[r²SCAN+rVV10] tetragonal KIn4Br5 (I4/m, no. 87): valence-band hole effective mass within the ab plane = 0.94 mₑ, c-axis hole effective mass = 0.30 mₑ
[r2SCAN] trigonal Ca6N3ICl2 (P-3m1, no. 164): electron band mass = 0.63 mₑ
[r2SCAN] MgNb4O10 (P1): incompressibility = 161 GPa
[r2SCAN] monoclinic Ba5LaPd4 (C2/m, no. 12): minimum lanthanum–palladium bond distance d_min = 3.04 Å, minimum barium–palladium bond distance d_min = 3.09 Å
[r2SCAN] monoclinic Pb2MgIrO6 (P2_1/c, no. 14), 193Ir Mössbauer spectroscopy: δ_IS (Ir, rel. to Ir metal) = 0.51 mm/s
[r2SCAN] tetragonal Hf2IrGa2 (P4/mnc, no. 128): calculated energy band gap = 0.0 eV
[r2SCAN] tetragonal Y5Cu2Au (I4/mcm, no. 140): spontaneous magnetization = 0.091 T, spin polarisation P(E_F) = -14 %
[r²SCAN+rVV10] rhombohedral Ca2P2S6 (R-3, no. 148): E_hull = 74 meV per atom, E_coh per atom = 4.19 eV per atom, D_calc = 2.35 g/cm3